Simulation summary

LAK on r2SCAN geometries predicts that an O atom (bonded to 3 Ga; to 1 In and 2 Ga without the defect; 2.89 Å from the defect) at interstitial H (charge -1; as H on metal; nearest metals In at 1.8 Å, Zn at 2.0 Å, Ga at 2.9 Å, Ga at 3.0 Å and Ga at 3.2 Å) in amorphous-phase InGaZnO<sub>4</sub> (remark: such values missed their lab check; a learned potential made the glass; usually not the lowest form at this charge; includes a lasting rearrangement of the glass) has a nuclear quadrupole coupling constant C_Q of ¹⁷O of 4.88 MHz.